Simulation summary

- ScGaN2 (space group P-4m2), +4.5% uniaxial strain along [100], other dimensions held: GW (G0W0@PBEsol) calculated electronic band gap 2.6 eV
- BC2N (space group P2221), -1.6% biaxial strain in the (010) plane: GW (G0W0@PBEsol) calculated electronic band gap 3.5 eV [measured: unstrained BC2N (phase not stated): band gap = 2.0 eV]